First-principles data

Q: What does CHGNet 0.3.0 (machine-learned potential) give for CuAu-ordered InGaSb₂ (+1.8% shear strain between [110] and [001])?
A: The lowest zone-center optical phonon frequency (negative if imaginary) is 32.08 1/cm.

Task: estimate the DFT (r2SCAN) result for Ir3Ga (Pm-3m).
Answer: lowest zone-center optical phonon frequency (negative if imaginary) 80.91 1/cm

Q: What does DFT (PBEsol) give for cubic strontium titanate?
A: The lowest zone-center optical phonon frequency (negative if imaginary) is -58.85 1/cm.

Task: estimate the PET-OMat-S (machine-learned potential) result for cerium magnesium bismuth antimonide (CeMgBiSb) (P4/nmm, No. 129).
Answer: lowest zone-center optical phonon frequency (negative if imaginary) 51.20 1/cm

Task: estimate the PET-OMAD-S (machine-learned potential) result for yttrium niobium carbide (YNb₃C₃) (P-6m2, No. 187) (remark: doubtful: it relaxed to a cell whose proportions differ from the given one's by over 8%).
Answer: lowest zone-center optical phonon frequency (negative if imaginary) -37.40 1/cm

Task: estimate the PET-OMat-S+D3(BJ) (machine-learned potential) result for a sheet of Bi2Te2Se (-1% biaxial strain in its plane).
Answer: lowest zone-center optical phonon frequency (negative if imaginary) 38.00 1/cm

Q: What does PET-OMAD-S (machine-learned potential) give for cadmium titanium phosphide (CdTiP₂) (R3m, No. 160)?
A: The lowest zone-center optical phonon frequency (negative if imaginary) is 68.11 1/cm.

Q: What does DFT (PBE) give for Li2AsTaO6 (R3)?
A: The lowest zone-center optical phonon frequency (negative if imaginary) is 118.9 1/cm.